Compound, Case, Functional, Mean length of the stretching bonds [Å]
low-cristobalite SiO2(101) (single-silanol coverage: 4.9 nm⁻²), "band of the O-H stretch of OH bonded to Ta (3 modes per cell) at the reacting site before the step Ta-O-H* + HfCl4 → Ta-O-HfCl3* + HCl (earlier: TaCl5 binds at O-H and loses Cl as HCl, then H2O replaces the grafted group's Cl with OH, releasing HCl (four times)), 1.6 nm² cell", DFT-PBEsol, 0.972